Calculated properties

amorphous gallium-zinc oxide (1:5 Ga:Zn), Zn atom (bonded to 4 O; 2.87 Å from the defect) at an O vacancy holding two H (charge 0; as two H on metals; the missing O was bonded to 4 Zn; nearest metals Zn at 1.6 Å, Zn at 2.1 Å, Zn at 2.1 Å, Zn at 2.7 Å and Zn at 3.5 Å); HSE06 on r2SCAN geometries (remark: such values missed their lab check; a learned potential made the glass; includes a lasting rearrangement of the glass); ⁶⁷Zn quadrupole coupling C_Q (eQV_zz/h): 17.3 MHz
amorphous indium-gallium oxide (1:2 In:Ga), O atom (bonded to 1 In and 2 Ga; 2.97 Å from the defect) at an O vacancy holding two H (charge 0; as two H on metals; the missing O was bonded to 2 In and 1 Ga; nearest metals Ga at 1.9 Å, Ga at 2.7 Å, In at 2.9 Å, Ga at 3.2 Å and In at 3.3 Å); DFT (r2SCAN) (remark: not checked against measurements; a learned potential made the glass; with the core hole its sign may differ); initial-state O 1s binding energy relative to the average for oxygen in the defect-free film: -0.20 eV; O 1s binding energy shift without final-state effects, relative to the same atom in the absence of the defect: 0.03 eV
α-cristobalite SiO<sub>2</sub>(101) surface with 4.9 single silanol groups/nm², reaction O-Hf(OiPr)3* → O-HfH(OiPr)2* + Me2C=O (β-hydride elimination; following O-H* + Hf(OiPr)4 → O-Hf(OiPr)3* + iPrOH; the grafted Hf is bonded to one O and one OH of the surface), lateral cell size 1.63 nm²; RPBE//r2SCAN+rVV10 (remark: not checked against measurements); activation energy: 1.81 eV; ΔE‡_rev (adsorbed products → TS): 0.10 eV; largest energy rise from any state to any later state along the reaction coordinate, including product desorption: 1.86 eV
c-silicon, Zn–Cu complex (Zn<sub>Si</sub>–Cu<sub>i</sub>), spin-polarized, total moment 2 μB at charge state +1 and 1 μB at charge state 0; DD-r2SCAN (remark: the spin is unsure; the carrier changes its orbital on the way; from an extrapolated curve; such barriers missed their lab check, and real ones can be far lower); E<sub>b</sub>,p (classical, CC diagram, q = 0 before capture): 0.00 eV; Marcus barrier for hole capture in charge state 0: 0.00 eV
product complex of the gas-phase protolysis Ru(Me-amd)2(CO)2 + HCl → Ru(Me-amd)Cl(CO)2 + HMe-amd, singlet; HMe-amd: N,N'-dimethylacetamidine, Me-amd: N,N'-dimethylacetamidinate; ωB97M-V//ωB97X-D3(BJ) (remark: not checked against measurements); H<sub>rel</sub> (298 K, separated reactants as zero): -128.7 kJ/mol
gaseous FeBr2, name: iron dibromide; binary-encounter-Bethe (BEB) theory on Hartree-Fock orbitals with an ωB97M-V threshold (remark: not checked against measurements); electron-impact TICS at 12 eV: 0.307 Å²
amorphous InGaZnO_x (In/Ga/Zn molar ratio 1/1/4), O atom (bonded to 1 In and 3 Zn; to 2 In and 2 Zn without the defect; 3.28 Å from the defect) at an O vacancy (charge +2; the missing O was bonded to 2 In and 2 Zn; nearest metals Zn at 2.2 Å, Zn at 2.2 Å, Ga at 2.7 Å, In at 2.8 Å and In at 2.9 Å); DFT (r2SCAN) (remark: such values missed their lab check; a learned potential made the glass); ¹⁷O C_Q: -3.42 MHz; quadrupolar asymmetry: 0.54
monoclinic hafnia, F–Lu complex (F<sub>O</sub>–Lu<sub>Hf</sub>), charge -1, spin 1/2, on the O site with 3 Hf at a mean 2.08 Å, about C1 symmetry, nucleus: O with 4 Hf at 2.12 to 2.29 Å, 2.13 Å from the atom with the most spin; hybrid DFT (HSE06); isotropic part of the ¹⁷O hyperfine tensor: -4.24 MHz; anisotropic ¹⁷O hyperfine coupling constant b (A∥ = a + 2b): -7.13 MHz; C<sub>Q</sub>(¹⁷O): 0.38 MHz; η<sub>EFG</sub>: 0.72; Voronoi spin population of the atom: 0.090 electrons; p-projected spin magnetization within the atom's PAW sphere: 0.021 electrons
α-aluminum oxide, Hf–vacancy complex (Hf<sub>Al</sub>–V<sub>O</sub>), charge -2, spin 1/2, about C1 symmetry, nucleus: O with 4 Al at 1.86 to 2.03 Å, 3.39 Å from the atom with the most spin; hybrid DFT (HSE06); isotropic part of the ¹⁷O hyperfine tensor: -47.7 MHz; anisotropic ¹⁷O hyperfine coupling constant b (A∥ = a + 2b): -4.85 MHz; C<sub>Q</sub>(¹⁷O): 1.95 MHz; η<sub>EFG</sub>: 0.41; Voronoi spin population of the atom: 0.038 electrons; net s-electron spin within the atom's projector augmented-wave sphere: 0.005 electrons
tungsten mononitride (Pm-3m, No. 221), Sn in solid solution, Δμ<sub>i</sub> ≤ 0 and vacancy E<sub>f</sub> ≥ 0 as the only bounds on the rich limits, no limits from other compounds; PBEsol on r2SCAN geometries (remark: not checked against measurements; this route is in doubt); activation energy for interstitial diffusion at equilibrium under W-rich conditions, referenced to the most stable site: 5.89 eV; activation energy for interstitial diffusion at equilibrium under N-rich conditions, referenced to the most stable site: 6.99 eV
HfO<sub>2</sub> + 12.5 at.% Ho (cation basis), orthorhombic Pbca, antipolar, with 3.12% of O sites empty to balance the dopant charge, relaxed lattice parameters and positions (zero stress), one Hf<sub>28</sub>Ho<sub>4</sub>O<sub>62</sub> SQS, no configurational averaging; HSE06 on r2SCAN+rVV10 geometries (remark: not checked against measurements; 4f levels left out); highest occupied energy level vs. that of the polar Pca2_1 polymorph, aligned on the anions: -0.07 eV; lowest unoccupied level relative to that of the polar Pca21 phase, aligned at the anions: -0.03 eV
AlN in the amorphous state, reaction Al-N + CH3OH → Al-OCH3 + H-N of one molecule with one Al-N bond, for one 1.92 Å Al–N linkage taken as typical, its attacked Al having 4 bonds to N and its outgoing N bridging 4 Al at 102°, 106° and 124° to the linkage; r2SCAN on r2SCAN+rVV10 geometries (remark: the same calculation in r2SCAN+rVV10 missed its lab check on reaction energies; a learned potential made the glass; other bonds change too; the search is unsure in glasses with a metal; the molecule falls apart with no barrier; the attacked bond doesn't fully break); energy of the product minus that of the free molecule plus the empty glass: 5.02 eV
reaction 9 Cu(dmap)2(g) + 15 [AlH(CH3)2]2(g) → Cu9Al4(s) + 18 Al(dmap)(CH3)2(g) + 8 Al(CH3)3(g) + 15 H2(g), dmap: 1-dimethylamino-2-propoxide; optB88-vdW//rev-vdW-DF2 (remark: this method missed its lab check, putting depositions too far uphill); ZPE-uncorrected reaction energy (electronic energies only): -35.15 eV; Gibbs free energy change at 200 °C for gaseous reactants and products each at 1 bar: -45.58 eV; Gibbs free energy change at 300 °C for gaseous reactants and products each at 1 bar: -47.62 eV; Gibbs free energy change at 400 °C for gaseous reactants and products each at 1 bar: -49.68 eV
m-zirconium dioxide, Ga–Nb complex (Ga<sub>Zr</sub>–Nb<sub>Zr</sub>), ground-state configuration in each charge state; hybrid DFT (HSE06) (remark: the supercell may bias an open shell's anisotropy; not checked against measurements); lowest principal elastic dipole moment at charge -1 and E<sub>F</sub> = E<sub>v</sub> (positive sign: defect expands the lattice): -13.7 eV; middle eigenvalue of the elastic dipole tensor, charge state -1, E<sub>F</sub> at the valence band maximum (positive for lattice expansion): -4.8 eV; maximum principal elastic dipole, charge -1, E<sub>F</sub> − E<sub>VBM</sub> = 0 (positive for expansion): -2.0 eV
HfSiO4 (I41/amd), Ti on Hf's site, charge -1, spin 1/2, about D2d symmetry; PBEsol on HSE06 geometries; summed spin population Σρ(Hf): 0.01 electrons; summed spin population Σρ(O): 0.08 electrons; summed spin population Σρ(Si): 0.01 electrons; summed spin population Σρ(Ti): 0.89 electrons
Ba-doped polar orthorhombic ZrO<sub>2</sub> (Pca2₁) with Ba on 6.25% of cation sites and charge-compensating vacancies on 3.12% of O sites, (111) thin film, in-plane biaxial strain -2%, one Zr<sub>30</sub>Ba<sub>2</sub>O<sub>62</sub> quasirandom supercell, homogeneous ferroelectric switching along the Pbcm path in which O²⁻ penetrates the cation planes; r2SCAN+rVV10 (remark: not checked against measurements); polarization switching barrier: 95.9 meV per formula unit; E<sub>reversed</sub> − E<sub>initial</sub> (dopants fixed in place): -4.8 meV per formula unit; P<sub>s</sub> = ΔP/2 along the c axis: 56.6 μC/cm²; spontaneous polarization along the film normal: 33.7 μC/cm²